First-principles data

Within HSE, a Ge vacancy near the interface of HfO2/SiO2 on Si0.75Ge0.25(001) strained to Si (1.7 Å into the Si0.75Ge0.25 from interface 4, the lower (001) face of Si0.75Ge0.25 against SiO2, at a site bonded to 4 Si) (remark: one site in one model; one charge is only metastable; the defect moves or rebonds away from this site; its rebonding leaves an atom further out short of a bond; not converged with the cell's size; this method missed its lab check) is found to have an ε_vert(+2→+1) − E_VBM(Si0.75Ge0.25) of -0.10 eV, an E(q = +1, geometry of q = +2) − E(q = +1, relaxed geometry) of 0.14 eV and a 1D configuration coordinate offset ΔQ, charge states +2/+1 of 2.8 amu^½ Å.